Computed values

formula; symmetry; case; theory; result
BeGeP2(120) surface; #33; -; r²SCAN; E_surf 1.0 J/m^2
GaP; P42/mnm; temperature: 300, bands: hse06, carriers: holes, doping: 19; phonons at Γ and the response to a field (r2SCAN); "static dielectric constant used in AMSET 10.8; ħω_po 48 meV"
CdAu2SnS4; #12; -; r²SCAN; net spin moment 0.0 μB per atom
Cs3GeTe3; #15; -; r2SCAN+rVV10; "calculated density 4.65 g/cm3; signed distance to the hull of all other phases (positive above) -66 meV atom⁻¹; cohesion energy 3.00 eV atom⁻¹"
CsScO(CO3); P-62m; -; r2SCAN+rVV10; formation energy -2.5 eV atom⁻¹
MgSiN2 (magnesium silicon nitride); #33; (110) face; r²SCAN; E_surf 2.1 J/m^2
ReTcO6; #225; spin-orbit: if heavy; the Boltzmann equation for a metal (on r2SCAN's electron-phonon coupling, with PBEsol's spin-orbit correction); "intrinsic (phonon-limited) resistivity ρ at 300 K 7.92 micro-ohm cm; lowest principal value of ρe-ph at 300 K from r2SCAN with any correction for spin-orbit interaction 7.92 micro-ohm cm; resistivity anisotropy ρ_max/ρ_min (r2SCAN, with any spin-orbit correction) 1.00; electron mean free path λ at 300 K (r2SCAN, with any SOC correction) 17.3 nm; Drude relaxation time at 300 K (r2SCAN, with any spin-orbit correction) 20.8 fs; r2SCAN resistivity of a square wire of width 8 nm at 300 K, including any spin-orbit correction 14.9 micro-ohm cm"
RbNbO3 (rubidium niobate); #9; -; r²SCAN; formation energy -2.7 eV atom⁻¹